Within r2SCAN, an O atom (bonded to 1 In and 2 Ga; 2.81 Å from the defect) at an O vacancy holding one H (charge -1; as H on metal; the missing O was bonded to 3 Ga; nearest metals Ga at 2.0 Å, Ga at 2.0 Å, Ga at 2.6 Å, In at 3.2 Å and Ga at 3.3 Å) in a-In-Ga-O (cation ratio In:Ga = 1:2) (remark: such values missed their lab check; a learned potential made the glass; metals trap two of the electrons, and in HSE06 such forms are almost never as stable as charge +1) is found to have a ¹⁷O C_Q of 5.64 MHz and a quadrupole asymmetry parameter η of 0.61. Within optB88-vdW//rev-vdW-DF2, the reaction Ni(CH2CHCH2)(Cp)* → Ni(CH2CHCH2)* + (Cp)* on Al/Ni-terminated NiAl(110) precovered with 5.3 CH3 per nm² (0.94 nm² surface supercell) (remark: the same calculation in rev-vdW-DF2 missed its lab check on clean surfaces' barriers; the saddle has no imaginary mode on a rigid slab; a lower path may have been missed; DFT didn't follow the whole path) is found to have an activation energy from the adsorbed reactant of 1.14 eV and a transition-state level on the energy profile, with the gas-phase reactant as zero of 0.29 eV. Within rev-vdW-DF2, an ordered monolayer of the phosphonic acid C7H9O3P (R-PO(OH)2 → RPO3H* + ½ H2, R = benzyl) on bare Al(111) (4.84 molecules per nm², 2 per cell) (remark: this kind of calculation missed its lab check) is found to have a film thickness from the topmost atom of the uncoated substrate to the topmost atom of the monolayer, ignoring hydrogen of 8.3 Å. An ordered monolayer of the carboxylic acid C11H5F17O2 (R-COOH → RCOO* + ½ H2, R = 1H,1H,2H,2H-perfluorodecyl) on clean copper (110) surface (Γ = 3.19 molecules nm⁻², 2/cell) was studied in BEEF-vdW on rev-vdW-DF2 geometries (remark: not checked against measurements), where its bare-surface work function Φ_0 equals 4.66 eV. Within BEEF-vdW on rescaled rev-vdW-DF2 geometries, Al substituting for one N atom in the outermost layer of the TiN(100) surface (structural relaxation displaces aluminum from the site) (remark: the same calculation in rev-vdW-DF2 missed its lab check on pure metals) is found to have a substitution energy of Al for N, Al from solid Al, N returned to gaseous NH3 minus 3/2 H2 of 2.70 eV. Within r2SCAN+rVV10 on rev-vdW-DF2 geometries, an ordered monolayer of the thiol C10H5F17S (R-SH → RS* + H*, R = 1H,1H,2H,2H-perfluorodecyl, H* on a surface anion) on clean hexagonal La2O3(0001) (Γ = 2.99 molecules nm⁻², 2/cell) (remark: not checked against measurements; includes a rearrangement of the surface) is found to have a grafting energy per molecule from the vapour onto the ungrafted surface (favourable when negative) of -2.02 eV. Random substitution of silicon by gallium in nickel monosilicide (space group Pnma) (12.0 defects per 100 lattice sites, i.e. 24% of the Si sublattice) was studied in r2SCAN on PBEsol geometries (remark: a cell changed shape, which a film might not allow), where its approximate relative contribution of nickel to the PDOS at E_F equals 80 %, its approximate relative contribution of silicon to the PDOS at E_F equals 13 % and its approximate relative contribution of gallium to the PDOS at E_F equals 7 %. The reaction OH(surface) + 1/2 F2(g) → F(surface) + 1/2 O2(g) + 1/2 H2(g) on GaN(10-10), with one OH on each top Ga and one H on each top N, after replacing 6.1 OH per nm² by F (0.99 nm² cell) was studied in RPBE//r2SCAN+rVV10 (remark: not checked against measurements), where its mean reaction energy between zero coverage and this coverage equals -0.66 eV. The titanium–chlorine complex (Ti_Si–Cl_C) in 4H-silicon carbide (space group P6_3mc) (4H polytype, charge -1, spin 1, on the quasi-cubic site of C and the quasi-cubic site of Si, about Cs symmetry, nucleus: C with 3 Si at 1.81 to 1.82 Å and 1 Ti at 2.05 Å, 2.05 Å from the atom with the most spin, mean of 3 alike) was studied in HSE06, where its isotropic ¹³C hyperfine coupling constant equals -6.47 MHz, its ¹³C anisotropic hyperfine parameter b (A∥ = a + 2b) equals 1.33 MHz, its Voronoi atomic spin population ρ equals 0.037 electrons, its s-orbital spin population in the atom's PAW sphere equals -0.002 electrons and its p contribution to the site's PAW-sphere spin magnetisation equals -0.001 electrons. Within r2SCAN on HSE06 geometries, the copper–germanium complex (Cu_i–Ge_Si) in quartz (silica) (space group P3_221) (charge +2, spin 1/2, about C1 symmetry, nucleus: O with 2 Si at 1.68 to 1.69 Å and 1 Cu at 1.90 Å, 1.9 Å from the atom with the most spin) is found to have a quadrupolar coupling constant χ of oxygen-17 of 5.36 MHz and a Voronoi atomic spin population ρ of 0.065 electrons. An N atom (in C8H23HfN4; bonded to 2 C and Hf, and to C of the surface) of reacted Hf(NMe2)4 (split into C8H23HfN4 (on C) and H (on C)) on unpassivated diamond (100) 2×1 with symmetric dimers (adsorbate coverage of 0.99 per nm²) was studied in HSE06 ΔSCF on r2SCAN+rVV10 geometries (remark: its lab check passed, but had no case like this; other products may be lower), where its BE(N 1s) relative to E_vac of the surface prior to adsorption (single-line experimental calibration) equals 404.89 eV. Ta diffusion along the symmetrical [1-10] tilt boundary (Σ = 3, (111) boundary plane) in body-centred cubic Mo was studied in PBEsol (remark: the same calculation in r2SCAN missed its lab check), where its migration energy of the Ta–vacancy pair on Mo sites along [1-10] equals 1.33 eV, its migration energy of the Ta–vacancy pair on Mo sites along [11-2] equals 1.33 eV, its energy barrier for Ta interstitial or interstitialcy migration along [1-10] equals 2.16 eV and its energy barrier for Ta interstitial or interstitialcy migration along [11-2] equals 2.16 eV. Within DD-r2SCAN, the vacancy–phosphorus complex (V_N–P_Si) in beta-silicon nitride (space group P6_3/m) (at the N site with 3 Si neighbors (average distance 1.74 Å), spin moment 0 μB in the 0 charge state and 1 μB in the -1 charge state) (remark: one charge is never the lowest (negative U); such values missed their lab check) is found to have an emission FWHM at 0 K for electron capture in charge state 0 of 0.59 eV and an emission bandwidth at 0 K for hole capture by a center of charge -1 of 0.65 eV. Within PBEsol, Pt migration along the Ti-terminated Ir(111)/TiN(111) coincidence interface (16:13 surface unit cells, twist angle 13.9°, in-plane strain in TiN of 0.8% and 0.8%) (remark: the same calculation in r2SCAN missed its lab check; an idealized interface; metastable, as the host can rebuild around the defect) is found to have an E_seg relative to the most stable bulk Ir site (negative = bound) of -0.38 eV. Ta adatom on free-standing 1L 1H-MoSe2 with a V_Mo + 3V_Se defect complex of adjacent sites, cut from the upper face was studied in HSE06+rVV10 on r2SCAN+rVV10 geometries (remark: not checked against measurements; a trap on the path costs more to leave; leaving the opening costs more), where its out-of-plane diffusion barrier across the sheet from the top side, from the landing site equals 1.03 eV and its E_a for penetration of the sheet from below, from the landing site equals 1.16 eV. the gas-phase dissociation YCl2(NEtMe) → YCl(NEtMe) + Cl was studied in CCSD(T)//ωB97X-D3(BJ) (remark: not checked against measurements), where its BDE at 0 K equals 5.35 eV.